ωB97X-D3(BJ) predicts that gaseous RhH(SiCl3)(MeCp) has a dipole moment of 3.61 D. ωB97X-D3(BJ) predicts that gaseous Nb(CH3CH(CH3)O)(N(CH3)2)4 has a dipole moment of 1.03 D.